Simulation summary

Within MACE-MPA-0 (machine-learned potential), Y<sub>6</sub>IrO<sub>12</sub> (R-3, rhombohedral) (uniaxial strain ∥ [0001]: +4.5%) is found to have a strain energy E<sub>s</sub> of 13.84 meV per atom and a uniaxial tensile stress (negative in compression) of 6.589 GPa. Ti3Sn (Cmcm) (-3% biaxial strain in the (001) plane) was studied in PET-MAD-S 1.6 (machine-learned potential), where its strain energy E<sub>s</sub> equals 23.82 meV per atom and its mean in-plane stress σ<sub>∥</sub> (positive = tensile) equals -7.567 GPa.